W5Mo4 (I4/mmm) | HSE06 | theoretical bandgap energy 0.0 eV
ordered Ga0.5Al0.5BN2 (Cm), biaxially strained by -1.6% in the (100) plane | WC | theoretical bandgap energy 3.8 eV
ordered Ga0.25Al0.75Bi (P-4m2) | HSE06 | theoretical bandgap energy 0.0 eV
TaAu5 (C2/m), at 6 GPa | HISS+SOC | theoretical bandgap energy 0.0 eV
MgAg2SiS4 (I-42m), at 2 GPa | PBEsol | theoretical bandgap energy 1.6 eV
Pt2PdGa (Fmmm) | HSE06 | theoretical bandgap energy 0.0 eV
Hf3RuCN3 (Pm-3m) | r2SCAN | theoretical bandgap energy 0.0 eV
Sc3Pd2Ag (P4/mmm) | r²SCAN+rVV10 | theoretical bandgap energy 0.0 eV
Cs2AgTlCl2F4 (I4/mmm) | evGW@r²SCAN | theoretical bandgap energy 3.6 eV
Fe3Co4Ge (P4/mmm), at 8 GPa | HLE17 | theoretical bandgap energy 0.0 eV
Ba3AlO4F (I4/mcm) | DD-r²SCANH | theoretical bandgap energy 6.9 eV
zinc-blende HgSe (F-43m) | B3PW91 | theoretical bandgap energy 0.0 eV [measured: band gap = 0.0 eV (zero-gap material)]
RbInSbH (P3m1), on the lattice of RbGaSbH | LDA | theoretical bandgap energy 1.3 eV
RbAlBr6 (P1) | DD-r²SCANH | theoretical bandgap energy 5.1 eV
Rb4HCl3 (Cmmm) | rSCAN | theoretical bandgap energy 4.0 eV
PtAg2Cu3 (P2/m) | PBEsol | theoretical bandgap energy 0.0 eV
ordered Mg0.5Zn0.5ThN2 (Pmm2) | HSE06 | theoretical bandgap energy 1.5 eV
ordered SnS1.5Te0.5 (Pmn21) | HSE06 | theoretical bandgap energy 0.0 eV
rock-salt MgSe | r2SCAN | theoretical bandgap energy 2.4 eV [measured: MgSe (zincblende, F-43m): band gap = 4.0 eV]
Co3Ga2Ge (Cmmm), strained +3.6% in shear between [100] and [001] | HSE06 | theoretical bandgap energy 0.0 eV
ZrV2C2 (R-3m), cell parameters taken from TaV2C2 | HSE06 | theoretical bandgap energy 0.0 eV
Tl2VF6 (Fm-3m), +1.6% uniaxial deformation along [111], cell otherwise fixed | PBEsol+DMFT | theoretical bandgap energy 1.2 eV
Y3Ag4InSe8 (C2/m) | MGGAC | theoretical bandgap energy 1.4 eV
AlB2-type ScB2, +3% uniaxial deformation along [0001], cell otherwise fixed | HSE06 | theoretical bandgap energy 0.0 eV [measured: unstrained ScB2 (P6/mmm): band gap = 0 eV (a metal, no gap)]